Simulation summary

Formula, Symmetry, System, Method, Remark, m_e* [m0]
W2MoS5Se, Cm, -2% uniaxial strain along [010], GFN1-xTB (tight binding), -, 0.89
ScGe2SbS5, "P3m1, trigonal", -, revPBE, doubtful, 0.79